DFT results

r²SCAN+rVV10 gives a 2D sheet of ordered Hf0.25Zr0.75S0.5SeTe0.5 an electron affinity χ of 4.99 eV.